First-principles data

trirutile MgSb2O6, element: O / harmonic phonons in HSE06 (as a correction to r²SCAN's) / lowest HSE06 optical phonon frequency at Γ (negative if imaginary): 114 cm^-1 / ω_max(Γ) (HSE06, no LO-TO splitting): 817 cm^-1 / phonon ω_min over cell-doubling q (HSE06, < 0 if imaginary): 72 cm^-1 / frequency of the most unstable phonon mode in HSE06 (negative, or 0 if all modes are stable): 0 cm^-1 / maximum phonon frequency (HSE06): 818 cm^-1 / first moment of the normalized HSE06 phonon DOS: 421 cm^-1
orthorhombic RbSF5 (No. 62) / harmonic phonons in HSE06 (as a correction to r²SCAN's) (remark: relaxed again to an a axis 7% longer than its try's) / lowest HSE06 optical phonon frequency at Γ (negative if imaginary): 27 cm^-1 / ω_max(Γ) (HSE06, no LO-TO splitting): 823 cm^-1 / phonon ω_min over cell-doubling q (HSE06, < 0 if imaginary): 17.7 cm^-1 / frequency of the most unstable phonon mode in HSE06 (negative, or 0 if all modes are stable): 0 cm^-1 / maximum phonon frequency (HSE06): 823 cm^-1 / first moment of the normalized HSE06 phonon DOS: 285 cm^-1